Calculated properties

WC predicts that Cu2CdSnTe3S (Cm) (remark: doubtful: it includes the strain energy of another functional's geometry) has an energy of mixing ΔE_mix (reference states: Cu2CdSnTe4 and Cu2CdSnS4, both in space group I-42m) of 16.85 meV per atom.